Calculated properties

Q: What does r²SCAN give for LiMnGe₂O₆ (space group C2/c, no. 15)?
A: The energy of formation is -1.96 eV per atom.